First-principles data

amorphous SiO2 with 4.1 OH per nm², reaction O-H* + HfCl4 → O-HfCl3* + HCl at a full inhibitor layer of 2,2,6,6-tetramethyl-3,5-heptanedione (enol) (bound by Hthd + OH* → C11H19O2* + H2O; 1.4 per nm²), 1.45 nm² cell by HSE06-D3(BJ)//r²SCAN+rVV10 (remark: not checked against measurements; a higher saddle may lie on the way; an unconfirmed saddle; one patch of a glass that a learned potential made; the reference layer relaxed to a lower form; the slab has a lower form) → apparent activation energy relative to the separated reactants -0.44 eV, activation energy from the adsorbed state 0.64 eV, transition-state destabilization by the inhibitor (positive if raised), inhibited minus uninhibited surface at their respective best sites 0.29 eV
clean (110) facet of Mo, reaction MoO2Cl2 → MoO2Cl2* (between the inhibitors) at a full inhibitor layer of hexafluoroacetylacetone (enol) (bound by Hhfac → C5HO2F6* + ½ H2; 2.6 per nm²), 1.54 nm² cell by optB88-vdW//r²SCAN+rVV10 (remark: not checked against measurements; the inhibitors move aside, over an unknown barrier; the top may be a constrained point on the way into the layer) → apparent activation energy relative to the separated reactants 0.68 eV, activation energy from the adsorbed state 1.13 eV
TiN(100) (clean surface), reaction [C4H9S]* + W(CO)6 → [C4H9S]W(CO)5* + CO at a full inhibitor layer of butanethiol (bound by BuSH → C4H9S* + ½ H2; 5.6 per nm²), 1.78 nm² cell by optB88-vdW//r²SCAN+rVV10 (remark: not checked against measurements; from a constrained structure, not a true saddle; the reference layer relaxed to a lower form) → apparent activation energy relative to the separated reactants 4.83 eV
a-InGaZnO<sub>4</sub> slab with 6.9 surface OH per nm², reaction [C6H6N]* + MoO2Cl2 → Cl* + [C6H6N]MoO2Cl at a full inhibitor layer of aniline (bound by aniline + OH* → C6H6N* + H2O; 4.3 per nm²), 1.16 nm² cell by optB88-vdW//r²SCAN+rVV10 (remark: not checked against measurements; from a constrained structure, not a true saddle; one patch of a glass that a learned potential made; the slab has a lower form) → apparent activation energy relative to the separated reactants 0.01 eV, activation energy from the adsorbed state 0.75 eV